Calculated properties

| Formula | Symmetry | Theory | E_form [eV per atom] |
|---|---|---|---|
| F₃KOV | Pc, No. 7 | r²SCAN+rVV10 | -3.08 |